Calculations on BiGaAl2Se6 (C2/c) with r2SCAN+rVV10 yield a volume of 28.3 Å³/atom.
With DFT (r2SCAN), we obtain for Ti3Mn2Ga3 (P-62m) a volume of 15.4 Å³/atom.
Calculations on cubic Laves phase YbFe2 (Fd-3m) with DFT (r2SCAN) yield a wavelength (dip in reflectance) of 650 nm and a reflectance (dip in reflectance) of 56 %.
Calculations on CaZrTi2O7 (P-1) with DFT (r2SCAN) yield an electrons per atom (filled shells, Zr 4d) of 1.7, a band centre from the valence band top (filled shells, Zr 4d) of -2.95 eV, an electrons per atom (filled shells, Ti 3d) of 1.9, a band centre from the valence band top (filled shells, Ti 3d) of -3.07 eV, an electrons per atom (filled shells, O 2p) of 5.0 and a band centre from the valence band top (filled shells, O 2p) of -2.09 eV.
Calculations on Sr2Ge2Bi (Cmmm) with r2SCAN+rVV10 yield an electrons per atom (filled shells, Bi 6p) of 4.0 and a band centre from the Fermi level (filled shells, Bi 6p) of -2.16 eV.
With DFT (r2SCAN), we obtain for La2NiSn4 (Amm2) a calculated band gap with spin-orbit coupling of 0.00 eV.
Calculations on CaMgMnF6 (P-31c) with r2SCAN+U yield a shear modulus of 36.7 GPa, a Young's modulus of 96.1 GPa, a Poisson ratio of 0.31, a density of 3.38 g/cm³, a hydrostatic bulk modulus of 78.5 GPa and a universal anisotropy index of 0.77.
Calculations on Mn2N (C2/m) with DFT (r2SCAN) yield a nearest neighbours (Mn–N) of 1.97 Å.
With r2SCAN+U, we obtain for AgZnCrF6 (P-31c) a hole mass (in the ab plane) of 12 m_e and a hole mass (along c) of 4.5 m_e.
Calculations on TbMn6Sn6 (P6/mmm) with DFT (r2SCAN) yield an absorption of a small sphere in water (400 to 700 nm) of 18 μm²/μm³ and an absorption of a small sphere in water (700 to 1350 nm) of 4.9 μm²/μm³.
Calculations on TiNb14Mo (Cmmm) with DFT (r2SCAN) yield a formation energy of -0.01 eV/atom.
Calculations on Zr3Si2 (P4/mbm) with DFT (r2SCAN) yield an interband ε2 (3 eV) of 14 and an interband ε2 (5 eV) of 11.